{"formula": "clean Ru(0001)", "case": "reaction [C2H5O]* + Ru(tmm)(CO)3 → [C2H5O]Ru(tmm)(CO)2* + CO (Ru(tmm)(CO)3 = tricarbonyl(trimethylenemethane)ruthenium) at a full inhibitor layer of ethanol (bound by EtOH → C2H5O* + ½ H2; 5.7 per nm²), less one molecule per cell,, 1.57 nm² cell", "xc": "r2SCAN+rVV10", "remark": "not checked against measurements", "reaction energy to the adsorbed products, relative to the separated reactants [eV]": -1.33, "E(separated products) − E(separated reactants) [eV]": -0.70}